First-principles data

PbHg2ZnS4 (I-42m) | WC (remark: doubtful: it includes the strain energy of another functional's geometry) | formation energy per atom: -0.4 eV per atom
orthorhombic SrCaZnTe$_{3}$ (#63) | r2SCAN+D3(BJ) | V/N: 31 Å^3/atom
hexagonal YHBrI (#186) | LDA | C$_{13}$: 10.93 GPa | C$_{33}$: 38.96 GPa | C$_{44}$: 9.35 GPa | ν (Hill average): 0.244
tetragonal LaW$_{2}$Si$_{2}$C (#123) | HSE06 | V/N: 16 Å^3/atom
TiAuAl2 (P4/mmm) | r2SCAN | ρλ perpendicular to the c-axis: 14.35 10⁻¹⁶ Ω m² | ρ × λ parallel to the c axis: 10.49 10⁻¹⁶ Ω m²
tetragonal In$_{4}$GeP$_{2}$S (#121) | PBEsol | Hill shear modulus: 26.38 GPa | Young's modulus (Voigt–Reuss–Hill average): 68.70 GPa | C$_{11}$: 79.08 GPa | C$_{12}$: 47.79 GPa | C$_{13}$: 46.14 GPa
hexagonal Cu$_{3}$Al (#194) | r2SCAN | unit-cell parameter a: 5.163 Å | c-axis lattice parameter: 4.178 Å | theoretical density: 7.492 g/cm^3 | average nearest-neighbor distance: 2.563 Å
Ca2PtSe (R-3m) | PET-MAD-S 1.6+D3(BJ) (machine-learned potential) (remark: without LO-TO splitting) | top zone-centre optical mode: 253 cm⁻¹